Calculated properties

1. monoclinic HfO2 [P21/c], Nb on Hf's site next to Sr on Hf's site, charge 0, spin 1/2, about C1 symmetry, nucleus: Sr with 7 O at 2.33 to 2.47 Å, part of the defect, 2.37 Å from the atom with the most spin: DD-PBE0 on HSE06 geometries (remark: this charge is never the stable one) net spin on the atom (in its Voronoi cell) 0.017 electrons